Simulation summary

| Crystal | Space group | Functional | Remark | Directional harmonic mean hole mass ⟨1/m$_{h}$*⟩⁻¹ [mₑ] |
|---|---|---|---|---|
| CuIrS$_{2}$ | P2$_{1}$/m, No. 11 | DFT (r2SCAN) | doubtful | 0.729 |
| In$_{4}$Al$_{2}$P$_{3}$Sb$_{2}$As | R3, No. 146 | DFT (r2SCAN) | doubtful: the gap is so narrow that the bands may be inverted | 0.159 |